Simulation summary

* bixbyite In2O3, C–Ti complex (C_O–Ti_In), charge +1, on the In site with 6 O at 2.13 to 2.23 Å, atom: Ti with 1 C at 1.94 Å and 5 O at 2.00 to 2.10 Å, part of the defect: r2SCAN ΔSCF (remark: such values missed their lab check, which had only other elements) initial-state part of the Ti 2p shift (relative to Ti on In's site at charge +1) -1.47 eV